Computed values

compound  symmetry  theory  result
Na3VBr6  C2  r2SCAN+U+rVV10  volume per atom 28 Å^3/atom
calcium rhodium palladium arsenide Ca3Rh2Pd2As4  P-3m1  r²SCAN  reflectance (λ = 450 nm) 45 %; reflectance (λ = 550 nm) 49 %; reflectance (λ = 633 nm) 45 %; reflectance (λ = 650 nm) 45 %
GaSn5  Cmmm  r²SCAN  formation energy per atom 0.2 eV/atom
Ba-Zn-Ga compound Ba2ZnGa3  Cm  r²SCAN  C46 -3.0 GPa